[r²SCAN] ZnBaAsF in P4/nmm: calculated Eg = 0.57 eV
[HSE06] Tl2TiO3 in Pnma: calculated Eg = 2.82 eV
[r2SCAN+rVV10] LaP3O9 in C2221: calculated Eg = 5.67 eV
[r²SCAN] IrCa3Si3 in Cm, non-spin-polarized: calculated Eg = 0.00 eV